{"formula": "CaICl", "sg": "Pnma", "xc": "r²SCAN+rVV10", "I 5p orbital occupancy per atom": 5.7, "iodine 5p band centre (filled states only, valence band top at zero) [eV]": -0.86, "Cl 3p orbital occupancy per atom": 5.8, "chlorine 3p band centre (filled states only, valence band top at zero) [eV]": -2.48}
{"formula": "CsSrCl3", "sg": "P4/mbm", "xc": "r²SCAN+rVV10", "E(VB) − E(VB−1) [eV]": 0.00}